Calculations on the point defect In_Sn in Cu3Sn2Bi (P6_3/mmc) (sublattice concentration 1/12) with PBEsol yield a substitutional energy of 0.1 eV.

With MACE-MPA-0+D3(BJ) (machine-learned potential), we obtain for the point defect Ag_Sr (site 2 of 2) in α-SrSiO3 (C2/c) (sublattice concentration 1/6) a substitutional energy of 7.7 eV.

With optB86b-vdW, we obtain for the point defect Sn_Pt in PtCu3 (Pm-3m) (sublattice concentration 1/8) (remark: doubtful: it includes the strain energy of another functional's geometry) a substitutional energy of 0.2 eV.

Calculations on Se substituting for O in AgSO4 (I-4) (1 in 16) with vdW-DF2 (remark: doubtful: it includes the strain energy of another functional's geometry) yield a substitutional energy of 1.8 eV.

Calculations on the point defect Cr_Mo in ZrWMo2S8 (P-6m2) (sublattice concentration 1/6) with MACE-MPA-0 (machine-learned potential) (remark: doubtful: it includes the strain energy of another functional's geometry) yield a substitutional energy of 1.2 eV.

Calculations on Bi substituting for Sb in PdSbF6 (Fm-3m) (1 in 4) with r2SCAN+SOC (remark: doubtful: it includes the strain energy of another functional's geometry) yield a substitutional energy of 0.1 eV.

Calculations on In substituting for Au in Sr3Pt7Au2 (C2/m) (1 in 6) with r2SCAN yield a substitutional energy of -0.4 eV.

Calculations on the point defect Ag_Au (site 3 of 3) in Ca2Au4Zn3Ga (C222) (sublattice concentration 1/12) with r2SCAN+rVV10 yield a substitutional energy of 1.0 eV.

Calculations on the point defect Sb_Si (site 1 of 2) in MoSi7C8 (I-4m2) (sublattice concentration 1/14) with r2SCAN yield a substitutional energy of 4.0 eV.

Calculations on the point defect Al_Zn in Mg2SnZnO4 (Pmm2) (sublattice concentration 1/4) with r2SCAN+D3(BJ)-ATM yield a substitutional energy of -1.8 eV.

Calculations on Si substituting for C in Ni3ZnC (Pm-3m) (1 in 8) with PBEsol yield a substitutional energy of 0.6 eV.

With r2SCAN+SOC, we obtain for Zn substituting for Ga in VGa2Al8 (P-1) (1 in 6) (remark: doubtful: it includes the strain energy of another functional's geometry) a substitutional energy of 0.0 eV.